| compound | symmetry | case | method | remark | highest zone-center phonon frequency [cm⁻¹] |
|---|---|---|---|---|---|
| tetragonal Nb5Ru | P4/mmm | +0.8% uniaxial strain along [100] | PET-OMat-S (machine-learned potential) | without LO-TO splitting | 236 |
| Mo2IrZn | P4/mmm | - | r²SCAN | without LO-TO splitting | 241 |